Calculated properties

BiCu6SbSn2 (P-6m2, hexagonal) | DFT (r2SCAN) | ΔH_f 0.2 eV per atom
YPdAl5 (P4/mmm) | DFT (LDA) (remark: doubtful: it includes the strain energy of another functional's geometry) | ΔH_f -0.5 eV per atom
BeCd2HgMg2Se6 (Pm, monoclinic) | PET-OMat-S (machine-learned potential) | ΔH_f -0.7 eV per atom
Al2AuPd6 (Fmmm, orthorhombic) | MACE-MPA-0 (machine-learned potential) | ΔH_f -0.6 eV per atom
AlCaGaSSe2Te (P1, triclinic) | optB88-vdW (remark: doubtful: it includes the strain energy of another functional's geometry) | ΔH_f -1.1 eV per atom
Al2MgO6Sn (P-3m1, trigonal) | DFT (r2SCAN) | ΔH_f -2.7 eV per atom
Cu5IrNi6 (Immm, orthorhombic) | DFT (PBEsol) | ΔH_f 0.0 eV per atom
C3Ge7Si2 (P3m1, trigonal) | DFT (PBEsol) | ΔH_f 0.5 eV per atom
KLiPb2S3 (Cm, monoclinic) | DFT (PBEsol) | ΔH_f -0.8 eV per atom
AgScTe2 (I-42d, tetragonal) | SevenNet-l3i5 (machine-learned potential) | ΔH_f -0.7 eV per atom
IrSnTe4 (P2/m, monoclinic) | DFT (LDA) (remark: doubtful: it includes the strain energy of another functional's geometry) | ΔH_f -0.2 eV per atom
Ag2SSe2Si (Cmc2_1, orthorhombic) | DFT (r2SCAN) | ΔH_f -0.4 eV per atom
In2B3P4Sb (Cm) | DFT (PBEsol) | ΔH_f 0.0 eV per atom
AgGdOS (P4/nmm, tetragonal) | DFT (r2SCAN) | ΔH_f -2.1 eV per atom
Co5Ni3Fe2 (Amm2) | SevenNet-0 (machine-learned potential) | ΔH_f 0.0 eV per atom
Cr2GaN (R3m, rhombohedral), ferromagnetic | AM05 (remark: doubtful: it includes the strain energy of another functional's geometry) | ΔH_f -0.3 eV per atom
Cu5Ge (C2/m) | PET-MAD-S 1.6 (machine-learned potential) | ΔH_f 0.0 eV per atom
Bi2Cu2O7 (C2/m, monoclinic) | SevenNet-0 (machine-learned potential) (remark: doubtful: it relaxed to a cell whose proportions differ from the given one's by over 8%) | ΔH_f -0.5 eV per atom
Al3CoHf3NiPd (P-6, hexagonal) | BEEF-vdW | ΔH_f -0.7 eV per atom
AlGa3NP3 (R3m, rhombohedral) | DFT (r2SCAN) | ΔH_f -0.4 eV per atom
ordered ZnS0.375Se0.5Te0.125 (P4/mmm, tetragonal) | DFT (LDA) (remark: doubtful: it includes the strain energy of another functional's geometry) | ΔH_f -0.4 eV per atom
AuLa (Pnma, orthorhombic) | PET-OMat-S (machine-learned potential) | ΔH_f -0.8 eV per atom
CuAlBr4 (I-4) | AM05 | ΔH_f -0.9 eV per atom
GaHfZr2N4 (P2/m) | RPA@r2SCAN (remark: doubtful: it includes the strain energy of another functional's geometry) | ΔH_f -1.3 eV per atom